{"formula": "CaRuFeP2", "sg": "I-4m2", "case": "neutral Ru-on-P antisite, 25-atom cell, from the pure elements", "xc": "DFT-r2SCAN", "remark": "doubtful: it includes the strain energy of another functional's geometry", "formation energy E_f [eV]": 3.27}
{"formula": "Al5InN5P", "sg": "#8", "xc": "DFT-PBEsol", "density of electronic states g(E) within roughly 0.4 eV on either side of the Fermi level [states/eV per atom]": 0.030}